{"formula": "initially clean Cu(111) surface with O at a coverage of 13.7 × 10¹⁴ cm⁻²", "case": "recoil ejection of Cu from the surface, kick along the outward normal to the Cu atom, which has 4 Cu-Cu and 2 Cu-O bonds to the surface and lies 0.93 Å below the highest atom, 0.66 nm² cell at 0 K, one trajectory after a recoil of 7.974 eV", "xc": "r²SCAN molecular dynamics", "kinetic energy of Cu along the surface normal at t = 97.8 fs [eV]": 1.81, "kinetic energy of Cu along the surface normal at t = 121.79 fs [eV]": 1.29, "kinetic energy of Cu along the surface normal at t = 148.79 fs [eV]": 1.02, "kinetic energy of Cu along the surface normal at t = 175.79 fs [eV]": 0.89}